Calculated properties

At the r2SCAN with HSE06 band edges level, interstitial H in RuSbS (P21/c) shows an unpaired-electron count n_unp at a net charge of +1 of 0.00, an unpaired-electron count n_unp at a net charge of 0 of 1 and an unpaired-electron count n_unp at a net charge of -1 of 0.00.
According to r2SCAN+rVV10 with HSE06 band edges, YSc₂In₃Se₆ (No. 12) has a p-type Fermi-level pinning energy relative to the valence band maximum of -0.71 eV and an n-type doping limit below the CBM of 0.92 eV.
According to r2SCAN with HSE06 band edges, S on O's site in TeO3 (R-3c) (in equilibrium with the phases into which the crystal would decompose) (remark: further charges may be stable) has a defect formation energy ΔH_D,q (q = +3, E_F = E_V) of 1.24 eV, a defect formation energy ΔH_D,q (q = +2, E_F = E_V) of 2.80 eV, a defect formation energy ΔH_D,q (q = +1, E_F = E_V) of 5.42 eV and a defect formation energy ΔH_D,q (q = 0, E_F = E_V) of 7.73 eV.
At the HSE06 level, a fluorine atom occupying an oxygen lattice site in NaZnPO₄ (No. 14) (site 4e at 0.42 0.17 0.07) shows a (-/+) defect level above the top of the valence band of 4.14 eV and a (-/+) defect level below the bottom of the conduction band of 1.73 eV.